1. PbTiF6 (#225), +3% uniaxial strain along [001]: r2SCAN calculated smallest direct gap 4.368 eV
2. Hf2MnRh (P4/mmm): PBEsol bulk modulus 194 GPa
3. ordered Al0.5Sc0.5N (#12): r2SCAN (remark: without LO-TO splitting) highest zone-center phonon 784 cm⁻¹
4. BaZn3Ga (#107): AM05 volume 21.3 Å³ per atom
5. Al8NP7 (#115), at 6 GPa: PBEsol calculated band gap 0.63 eV
6. ZrCoNiSi2 (#119), +2% uniaxial strain along [001], other dimensions held: LAK density of states within about 0.2 eV of the Fermi level 0.364 states/eV per atom, spin polarisation near the Fermi level 7.72 %, largest spin moment on one atom 1.215 μB
7. La2RuLi3 (#166): r2SCAN density 5.155 g/cm³, mean distance to the nearest neighbour 2.839 Å, lattice constant a 5.216 Å, lattice constant c 16.39 Å, mean distance from the Li site to its 6 nearest neighbours 2.779 Å
8. CrIr5 (#65): PBEsol lowest optical phonon at the zone centre (negative if imaginary) 118.2 cm⁻¹
9. Sn2GeSi9 (#156), -1.2% uniaxial strain along [0001]: PBEsol (remark: without LO-TO splitting) highest zone-center phonon 475 cm⁻¹
10. Ba2CdCaSe4 (#10): AM05 hole mass (harmonic mean over directions) 0.407 m_e
11. titanium nitride bromide (TiNBr) (#166), -2% uniaxial strain along [11-20]: r2SCAN+D3(BJ) lowest optical phonon at the zone centre (negative if imaginary) 82.83 cm⁻¹
12. MgHfN2 (#166), -1% uniaxial strain along [0001]: r2SCAN energy relative to the unstrained cell 1.379 meV/atom, uniaxial stress, positive in tension -3.788 GPa